DFT results

At the r²SCAN level, Ba3SrIr2O9 (space group P-3m1) shows a ρ of 7.209 g/cm³, an average distance from each atom to its closest neighbor of 2.155 Å, a unit-cell edge length a of 5.806 Å, a unit-cell parameter c of 8.113 Å, a mean nearest-neighbour (NN) distance of barium for a coordination number of 6 of 2.733 Å and a mean nearest-neighbour (NN) distance of strontium for a coordination number of 6 of 2.844 Å.
At the BLYP level, Rh on the Co site in Zr4CoP (space group P4/mcc) (1 in 4) shows a near-Fermi-level density of states (DOS, window half-width ≈ 0.4 eV) of 0.995 states/eV per atom.
According to r²SCAN, a neutral S-on-As antisite in NpAsS (space group P4/nmm) (24-atom cell, from the pure elements) (remark: doubtful: it includes the strain energy of another functional's geometry) has an energy of formation of -0.31 eV.
At the SevenNet-l3i5 (machine-learned potential) level, AlB2-type NbB2 shows a volume per atom of 9.4 A^3/atom.
At the GGA-PBEsol level, Cu4MnTe4 (space group I-42m) shows a near-Fermi-level density of states (DOS, window half-width ≈ 0.4 eV) of 0.425 states/eV per atom, a spin polarisation near the Fermi level of 38.38 % and a highest spin magnetic moment among all atomic sites of 3.514 Bohr magnetons.
According to M11-L, CuS (space group F-43m) has a near-Fermi-level density of states (DOS, window half-width ≈ 0.4 eV) of 0.765 states/eV per atom.
According to HSE12s, a neutral Al vacancy (site 3 of 3) in Cu2GaAl3 (space group P-4m2) (48-atom cell) has a near-Fermi-level density of states (DOS, window half-width ≈ 0.4 eV) of 0.290 states/eV per atom.
According to HSE, Al2GeO5 (space group Cmcm) has a ΔE_f of -2.62 eV/atom.
At the r²SCAN level, C on the Ge site (site 8 of 8) in Sn3Ge8Si (space group Cm) (1 in 24) shows a unit-cell edge length a of 15.27 Å, a unit cell dimension b of 4.100 Å, a unit-cell parameter c of 9.844 Å, an avg. dopant–NN distance (4 neighbors) of 2.181 Å and a per-atom volume change ΔV/V_0 of -2.932 %.
Experiment gives Ta (bcc, Im-3m) a mean surface energy of 2.9 J/m² (best value, extrapolated to 0 K). At the SCAN+rVV10 level, the (0 0 1) face of Ta (space group Im-3m) (8.2 Å film) (remark: doubtful: it includes the strain energy of another functional's geometry) shows a surface formation energy of 2.82 J/m^2.
According to HSEsol, a neutral As vacancy in In3GaP3As (space group P3m1) (32-atom cell) (remark: doubtful) has a net spin magnetic moment per cell of 0.500 Bohr magnetons and a highest spin magnetic moment among all atomic sites of 0.063 Bohr magnetons.
At the r2SCAN+D3(BJ) level, the (110) surface of Mg2ZrTi (space group P4mm) (6.3 Å film) shows a near-Fermi-level density of states (DOS, window half-width ≈ 0.2 eV) of 1.397 states/eV per atom.
At the r2SCAN+D3(BJ) level, Sn3SiAs4S4 (space group P1) (remark: doubtful: the cell and its end members may not have kept one structure) shows a SiAsS–SnAsS mixing energy (P-1 endmembers as reference) of 7.842 meV/atom.
According to r2SCAN+D3(BJ)-ATM, the (11-20) surface of Ti2PdN (space group P63/mmc) (4.4 Å film) (remark: doubtful: it includes the strain energy of another functional's geometry) has a surface formation energy of 2.43 J/m^2.
According to HSE, the (11-20) face of LuAgTe2 (space group P-3m1) (10.6 Å film) has a computed band-gap energy of 1.68 eV.
According to DFT-LDA, the (10-10) face of SrPb2Te3 (space group P-3m1) (11.9 Å film) has an IP of 4.88 eV.
According to HSE, Ti substituting for Sc in YSc2InN (space group P2/m) (1 in 12) has a near-Fermi-level density of states (DOS, window half-width ≈ 0.4 eV) of 0.430 states/eV per atom.
According to r²SCAN, CaPdGa2Si (space group C2) has a θ_D from elastic constants of 329.9 K.
At the r²SCAN level, Ag on the Ir site in BaIrNiCu (space group R3m) (1 in 8) shows a near-Fermi-level density of states (DOS, window half-width ≈ 0.4 eV) of 0.696 states/eV per atom.
According to r²SCAN, Rh4NiSi2 (space group R-3m) (remark: doubtful: a missing or small moment may come from starting with too little spin, or none) has a ΔE_f of -0.62 eV/atom.
At the GGA-PBEsol level, the (100) surface of YbRu2Si2 (space group I4/mmm) (4.1 Å film) shows a computed band-gap energy of 0.00 eV.
According to HSE, the (11-20) surface of Zn5SSe3Te (space group R3m) (8.0 Å film) has a computed band-gap energy of 2.73 eV.
At the GGA-PBEsol level, RhCo (space group C2/m) (remark: without LO-TO splitting) shows an ω_max(Γ) of 261 cm-1.
At the optB88-vdW level, pyrochlore Lu2Zr2O7 (space group Fd-3m) shows an average electron effective mass of 0.57 m_0.